DFT results

CuGeAsSe in R3m
functional: RPBE
remark: on (0001)
Cdl (RPBE): 11.8 μF/cm²
E_pzc from RPBE: -0.50 V

VMo in Cmmm, (111) surface
functional: r2SCAN
WF: 4.67 eV

ScZr₂N₂ in Immm, (103) surface plane
functional: r2SCAN
r2SCAN energy change on adsorption of NH₃ without dissociation: -0.88 eV

FeCu₂Al₄ in I4/mmm
functional: r2SCAN
largest local moment: 1.63 Bohr magnetons
magnetization: 0.00 T
magnitude of the spin polarization at the Fermi level: 0.00 %
energy gain of the FM state over the most stable alternative spin configuration: -78 meV per magnetic atom

ZrIn₃ in I4/mmm
functional: r2SCAN
equilibrium crystal shape (ECS) elongation: 1
Wulff shape flatness: 1.053
Wulff-averaged surface energy: 0.87 J m⁻²
formation energy E_f of 5 nm NPs: -0.174 eV per atom
sphericity (Wulff construction): 0.92

ordered In₀.₅Al₀.₅P in P4̄m2
functional: HSE06 with spin-orbit coupling where it matters, averaged at 300 K, over all directions
avg. mh* at the HSE06 level: 0.51 m_0

ζ-Fe2N-type divanadium carbide, (110) surface plane
functional: r2SCAN
WF: 3.11 eV

HfNbC₂ in R3̄m
functional: r2SCAN+rVV10
volume: 11.8 Å³ per atom

Al2Si2O7 in P21/c
functional: r2SCAN+rVV10
formation energy per atom: -3.17 eV per atom
observed: Al2Si2O7 (metakaolinite): formation enthalpy = -3341 kJ/mol (298 K)

TiNbSbO₆ in P1̄
functional: r2SCAN
bulk elastic modulus: 114 GPa

Hf₃Zn₂Ga₁₀Al in C2
functional: r2SCAN+rVV10
net magnetization: 0.00 Bohr magnetons per atom

Nd2SiP in Cmcm
functional: HSE06
remark: 4f levels left out
theoretical energy gap: 0.00 eV

SrLa2Se4 in I-42d
functional: r2SCAN+rVV10
net magnetization: 0.00 Bohr magnetons per atom

Ba4HfO6 in R-3c
functional: a learned potential, harmonic, on a structure that the potential relaxed and DFT didn't
lowest zone-center optical phonon frequency (MLIP, imaginary shown as negative): 49 cm-1
ML-potential frequency of the top Gamma-point phonon excluding the LO shift: 591 cm-1
lowest cell-doubling zone-boundary phonon frequency (MLIP, imaginary modes shown as negative): 42 cm-1
most negative phonon frequency (MLIP, 0 if no imaginary modes): 0 cm-1
maximum phonon frequency (machine-learning potential): 596 cm-1
average vibrational frequency calculated with a machine-learned force field: 236 cm-1

InBi (indium bismuthide) in F4̄3m, (110) surface plane
functional: RPBE
remark: on (110), C nearest to In, O to Bi and In
RPBE energy of CO₂ fragments coadsorbed on neighboring sites: 1.78 eV

La₄AgO₇ in C2/m
functional: r2SCAN+rVV10
shear elastic modulus: 54 GPa
E: 142 GPa

Ag₈Zn₃Sc₄ZrF₂₈ in P1
functional: r2SCAN
bulk elastic modulus: 50 GPa

Nb₃S₂ in I4/mmm
functional: r2SCAN
bulk elastic modulus: 67 GPa

MgZr₃ in Pm3̄m, (221) surface plane
functional: r2SCAN
WF: 3.58 eV

Bi11SnF36 in C2
functional: r2SCAN0
remark: the magnetic order is undecided
largest local moment: 0.17 Bohr magnetons
magnetization: 0.02 T

Ba₁₅PbHf₄Ti₁₂O₄₈ in Cm
functional: HSE06
formation energy per atom: -3.23 eV per atom

Ta₆Fe₇ in R3m
functional: r2SCAN
formation energy per atom: -0.06 eV per atom

Ni8GeSi7 in P-1, interstitial Ne
functional: r2SCAN
remark: with the framework broken
E_bind (single Ne interstitial): -5.53 eV

orthorhombic bismuth(III) selenide in Pnma, element: Bi
functional: r2SCAN, with a core hole
average Bi 4f7/2 binding energy (core-hole method): 157.31 eV
largest Bi 4f7/2 core-level shift between any two sites: 0.02 eV

Zr3Te4S2 in P3m1
functional: HSE06+D3
net magnetization: 0.00 Bohr magnetons per atom

Cs₂NiSb₂ in Cmcm
functional: r2SCAN
volume: 38.0 Å³ per atom

Zn₃V₂O₈ (zinc orthovanadate) in Cmce
functional: r2SCAN
ρ_calc: 4.91 g/cm^3
decomposition energy (negative if stable): -1 meV/atom
cohesive energy per atom: 4.93 eV per atom
observed: density = 5000 kg/m³

AgC₆F₅ (pentafluorophenylsilver) in P1̄, B incorporated on the C sublattice
functional: r2SCAN+rVV10, against HSE06's band edges
donor ionization energy: 3.91 eV
dopant acceptor ionisation energy from the valence-band edge: 2.24 eV
deepest defect energy level (above the VBM or below the CBM, whichever is closer): 1.85 eV

NbMoN in P4/nmm
functional: r2SCAN
formation energy per atom: -0.90 eV per atom

Cd2Ge2AsP3 in C2, B on Ge's site
functional: the study of a defect (r2SCAN, against HSE06's band edges)
defect formation energy for a midgap Fermi level, minimized over the allowed atomic chemical potentials: 1.33 eV

Ti₆Ni₁₆Si₇ G-phase, (111) surface plane, sites: 1
functional: RPA, on RPBE's structures
ΔE_F* (RPA): -2.70 eV

Ca₃YTe₄ in R3̄m, (011̄5) surface plane
functional: r2SCAN+rVV10
WF: 2.60 eV